{"compound": "elementary step CCCC* → CCC* + C* on RhAl(110) with mixed Al/Rh termination", "method": "rev-vdW-DF2", "remark": "not checked against measurements", "energy change of the surface reaction, each species adsorbed on its own [eV]": 1.37}
{"compound": "monoclinic ZrO2", "space_group": "P21/c", "system": "Bi on Zr's site, charge -1", "method": "r²SCAN", "O Bader charge (mean of 2 atoms, 2.2 Å from defect centre) [e]": -1.28, "atoms-in-molecules (AIM) charge of one oxygen atom 2.3 Å from the defect's center [e]": -1.29, "O Bader charge (mean of 3 atoms, 2.4 Å from defect centre) [e]": -1.34, "atoms-in-molecules (AIM) charge of one oxygen atom 2.5 Å from the defect's center [e]": -1.35, "atoms-in-molecules (AIM) charge of one zirconium atom 3.4 Å from the defect's center [e]": 2.65, "Zr Bader charge (mean of 5 atoms, 3.5 Å from defect centre) [e]": 2.66}
{"compound": "amorphous InGaZnO₄", "system": "Ga atom (bonded to 4 O; 3.52 Å from the defect) at an O vacancy (charge +2; the missing O was bonded to 1 Ga and 3 Zn; nearest metals Zn at 2.1 Å, Zn at 2.1 Å, Ga at 2.1 Å, Zn at 2.3 Å and Ga at 3.1 Å)", "method": "HSE06 on r²SCAN geometries", "remark": "such values missed their lab check; a learned potential made the glass", "gallium-71 quadrupolar coupling C_Q [MHz]": 17.0}
{"compound": "InMe3 adsorbed on Si(100)-(2×1), with one Cl on each dimer atom", "system": "adsorbed as the whole molecule, 0.85 per square nanometre", "method": "ωB97M-V//r²SCAN+rVV10", "remark": "not checked against measurements; at best metastable, as a reacted form is lower in r2SCAN+rVV10", "adsorption energy E_ads (negative = exothermic) [eV]": -0.44}
{"compound": "non-crystalline SiO₂ with 4.1 surface OH groups per square nanometer", "system": "reaction O-H* + Ru(tmm)(CO)3 → O-Ru(CO)3(tmm·H)* (Ru(tmm)(CO)3 = tricarbonyl(trimethylenemethane)ruthenium) at a full inhibitor layer of butyl(dimethylamino)dimethylsilane (bound by SiMe2(nBu)(NMe2) + H* → SiC6H15* + C2H7N; 2.1 per nm²), less one molecule per cell,, 1.45 nm² supercell", "method": "HSE06-D3(BJ)//r²SCAN+rVV10", "remark": "not checked against measurements; one patch of a glass that a learned potential made; the slab has a lower form", "reaction energy from the separated reactants to the adsorbed products [eV]": -0.59}
{"compound": "monoclinic HfO2", "space_group": "P21/c", "system": "interstitial Ir, net spin 1 μB at charge 0 and 0 μB at charge -1, in a metastable form at charge -1", "method": "HSE06 + one-dimensional multiphonon theory", "remark": "one charge is never the lowest (negative U); from an extrapolated curve; near or past the s-wave limit, so it only shows fast capture; such values missed their lab check badly, and real capture can be far faster", "electron capture cross section by direct multiphonon emission at 300 K for the defect in charge state 0 [cm²]": 4.9e-14, "electron capture cross section by direct multiphonon emission at 150 K for the defect in charge state 0 [cm²]": 5.6e-14, "electron capture cross section by direct multiphonon emission at 450 K for the defect in charge state 0 [cm²]": 4.4e-14, "direct multiphonon rate coefficient for electron capture at T = 300 K into the defect with initial charge q = 0 [cm³/s]": 4.6e-07, "activation energy of the electron capture cross-section near 300 K, charge state 0 [eV]": -0.01}
{"compound": "an O vacancy with added N near the interface of amorphous HfO2 on amorphous InGa3Zn2O8", "system": "0.1 Å into the amorphous HfO2 from interface 2", "method": "HSE06", "remark": "one site in one model", "total spin magnetization in charge state -1 [μ_B]": 0.00, "length of the shortest bond formed by the N atom, with Zn, charge state -1 [Å]": 1.929, "partial charge of the nitrogen atom from intrinsic atomic orbitals, charge state -1 [e]": -1.13}
{"compound": "bare (110) face of RuAl", "system": "surface Ru atom (bonded to 6 Al and 4 Ru, and to N of the adsorbate; 0.2 Å above the adsorbate-free surface's top heavy atom) beside intact adsorbed N2O, surface concentration Γ = 1.00 nm⁻²", "method": "r²SCAN on r²SCAN+rVV10 geometries", "remark": "at best metastable, as a reacted form is lower", "Bader atomic charge q(Ru) in the electronic ground state [e]": -1.17, "Ru Bader charge (core-hole state, incl. hole charge) [e]": -1.12}
{"compound": "unmodified ruthenium (0001)", "system": "ordered monolayer of the thiol C7H8S (R-SH → RS* + ½ H2, R = benzyl), 3.97 × 10¹⁴ molecules/cm², 2 per cell", "method": "rev-vdW-DF2", "remark": "this kind of calculation missed its lab check", "ML thickness (top atom of uncoated substrate to top atom of film, leaving out H) [Å]": 6.4}
{"compound": "cyclo[CH₂CH₂CH₂CHCH]* + * → cyclo[CH₂CH₂CHCHCH]* + H* on Al₃Sc(111) (Al/Sc-terminated)", "method": "harmonic transition-state theory on optB88-vdW//rev-vdW-DF2", "remark": "the same calculation in rev-vdW-DF2 missed its lab check on barriers", "log10 of the forward rate constant in s⁻¹ at 200 °C": 7.6, "log10 of the forward rate constant in s⁻¹ at 300 °C": 8.6, "log10 of the forward rate constant in s⁻¹ at 400 °C": 9.3, "log10(k_rev/s⁻¹) at 300 °C, per site at unit coverages": 8.2, "base-10 logarithm of the reactive sticking coefficient at 300 °C": -1.9}
{"compound": "Pb_In in free-standing monolayer InSe", "method": "r²SCAN+rVV10+SOC", "remark": "such values missed their lab check", "(0/1+) charge transition level above the VBM [eV]": 1.05, "(0/1+) charge transition level below the CBM [eV]": 1.00, "CTL (+1/0) w.r.t. vacuum [eV]": -5.19, "(1−/0) charge transition level above the VBM [eV]": 1.69, "(1−/0) charge transition level below the CBM [eV]": 0.36, "CTL (0/-1) w.r.t. vacuum [eV]": -4.55}
{"compound": "Ta(CH₃O)₅ adsorbed on the CH₃-precovered Al-terminated Al₃Ta(110) surface (7.5 CH₃/nm²)", "system": "surface cell area 1.86 nm²", "method": "RPBE//rev-vdW-DF2", "remark": "a rough estimate, and no saddle; the path's top lies elsewhere", "penetration barrier through the adlayer, relative to the gas-phase molecule [eV]": 3.60}
{"compound": "bare Cu(111)", "system": "reaction [C5H9O2]* + Hf(NMe2)4 → NMe2* + [C5H9O2]Hf(NMe2)3* (Hf(NMe2)4 = tetrakis(dimethylamido)hafnium) at a full inhibitor layer of pivalic acid (bound by tBuCOOH → C5H9O2* + ½ H2; 3.4 per nm²), less one molecule per cell,, 1.48 nm² cell", "method": "optB88-vdW//r²SCAN+rVV10", "remark": "not checked against measurements; a product has no bond to the surface, and might desorb", "reaction energy from the separated reactants to the adsorbed products [eV]": -1.61}
{"compound": "O vacancy near the SiO₂/Si₃N₄ interface", "system": "0.4 Å from interface 1 in a-SiO₂, coordinated by 2 Si", "method": "HSE06", "remark": "one site in one model; not converged with the cell's size; this method missed its lab check", "effective correlation energy U_eff at charge state +1 [eV]": -0.64}
{"compound": "RhH(PF₃)₂ dissociation into RhH(PF₃) and PF₃ on the Si-terminated (011) surface of MnP-type RhSi (lattice axes b < a < c)", "method": "r²SCAN+rVV10//rev-vdW-DF2", "remark": "this method puts whole depositions too far uphill", "energy change of the surface reaction, each species adsorbed on its own [eV]": 0.39}
{"compound": "free pair of neutral oxygen and sodium atoms", "system": "lowest-energy electronic solution found, classical scattering integral over the repulsive part of the pair potential, energy as E_CM", "method": "scalar-relativistic ωB97M-V", "remark": "not checked against measurements", "momentum-transfer cross section at 100 eV [Å²]": 1.66, "momentum-transfer cross section at 300 eV [Å²]": 0.869, "momentum-transfer cross section at 1000 eV [Å²]": 0.380, "momentum-transfer cross section at 3000 eV [Å²]": 0.140}